First-principles data

Within hybrid DFT (HSE06), TlCrBr$_3$ in Pm$\bar{3}$m, #221 is found to have a theoretical E$_g$ (one spin channel) of 4.45 eV.

Within DFT (r2SCAN), Co$_5$Al in Cmmm, #65 is found to have an elastic stiffness C44 of 146 GPa, an elastic stiffness C55 of 132 GPa and an elastic stiffness C66 of 157 GPa.

BaUPO2 in Cmcm was studied in r2SCAN shifted to the HSE06 gap, where its theoretical onset–gap separation (E$_{onset}$ − E$_{gap}$) equals 0.78 eV, its energy at which direct absorption first reaches 10 per micrometre equals 2.25 eV, its absorption coefficient at 589 nm from direct transitions equals 1.3 per μm and its limiting efficiency of a 0.5-micrometre-thick solar cell based on the direct absorption spectrum equals 16.5 %.

Sr$_4$FeIrO$_8$ in Cmmm, #65 was studied in hybrid DFT (HSE06), where its highest Fe on-site moment magnitude within atom-centered spheres equals 3.99 Bohr magnetons, its highest Ir on-site moment magnitude within atom-centered spheres equals 0.94 Bohr magnetons and its highest O on-site moment magnitude within atom-centered spheres equals 0.19 Bohr magnetons.